We ran ωB97M-V//ωB97X-D3(BJ) on gaseous SiH2FI (name: fluoroiodosilane) and found that its cation energy change on optimisation from the neutral molecule's geometry is -0.28 eV.

We ran ωB97M-V//ωB97X-D3(BJ) on gaseous ZnMe2(py) (name: dimethyl(pyridine)zinc) and found that its cation energy change on optimisation from the neutral molecule's geometry is -1.03 eV.

When gaseous BMeI (name: iodo(methyl)boron) is calculated with ωB97M-V//ωB97X-D3(BJ), the cation energy change on optimisation from the neutral molecule's geometry is -1.23 eV and the change in anion energy upon geometry optimization from the neutral structure is -0.62 eV.

When gaseous TiMeCl (name: chloro(methyl)titanium) is calculated with ωB97M-V//ωB97X-D3(BJ), the cation energy change on optimisation from the neutral molecule's geometry is -0.26 eV.

When gaseous ZnEt(NMe2) (name: (dimethylamido)(ethyl)zinc) is calculated with ωB97M-V//ωB97X-D3(BJ) (remark: a structure keeps a stray imaginary mode), the cation energy change on optimisation from the neutral molecule's geometry is -0.19 eV.

We ran ωB97M-V//ωB97X-D3(BJ) on gaseous TaCl4(NC4H8) (name: tetrachloro(pyrrolidino)tantalum) and found that its cation energy change on optimisation from the neutral molecule's geometry is -1.12 eV and its change in anion energy upon geometry optimization from the neutral structure is -0.34 eV.

When gaseous Ge(iPr)Cl3 (name: trichloro(isopropyl)germane) is calculated with ωB97M-V//ωB97X-D3(BJ), the cation energy change on optimisation from the neutral molecule's geometry is -0.85 eV.

When gaseous MoCl2(CO) (name: carbonyldichloromolybdenum) is calculated with ωB97M-V//ωB97X-D3(BJ) (remark: a ground state's spin is unsure), the cation energy change on optimisation from the neutral molecule's geometry is -0.61 eV and the change in anion energy upon geometry optimization from the neutral structure is -0.28 eV.

We ran ωB97M-V//ωB97X-D3(BJ) on gaseous Mo(PhEt)(CO) (name: carbonyl(ethylbenzene)molybdenum) and found that its cation energy change on optimisation from the neutral molecule's geometry is -0.22 eV and its change in anion energy upon geometry optimization from the neutral structure is -0.14 eV.

When gaseous SrCl2 (name: strontium dichloride) is calculated with ωB97M-V//ωB97X-D3(BJ), the cation energy change on optimisation from the neutral molecule's geometry is -1.20 eV and the change in anion energy upon geometry optimization from the neutral structure is -0.14 eV.

When gaseous SiMe3(Me-amd) (name: (N,N'-dimethylacetamidinato)trimethylsilane) is calculated with ωB97M-V//ωB97X-D3(BJ), the cation energy change on optimisation from the neutral molecule's geometry is -0.34 eV.

When gaseous SiH(OH)2 (name: hydridodihydroxosilicon) is calculated with ωB97M-V//ωB97X-D3(BJ), the cation energy change on optimisation from the neutral molecule's geometry is -1.33 eV and the change in anion energy upon geometry optimization from the neutral structure is -0.69 eV.

When gaseous GeCl(OH)3 (name: chlorotrihydroxygermane) is calculated with ωB97M-V//ωB97X-D3(BJ), the cation energy change on optimisation from the neutral molecule's geometry is -0.92 eV.

We ran ωB97M-V//ωB97X-D3(BJ) on gaseous SbO2Cl (name: chlorodioxoantimony) and found that its cation energy change on optimisation from the neutral molecule's geometry is -0.51 eV and its change in anion energy upon geometry optimization from the neutral structure is -1.44 eV.

When gaseous PF2Br (name: bromodifluorophosphine) is calculated with ωB97M-V//ωB97X-D3(BJ), the cation energy change on optimisation from the neutral molecule's geometry is -0.51 eV.

We ran ωB97M-V//ωB97X-D3(BJ) on gaseous SiF3(NiPr2) (name: (diisopropylamino)trifluorosilane) and found that its cation energy change on optimisation from the neutral molecule's geometry is -0.49 eV.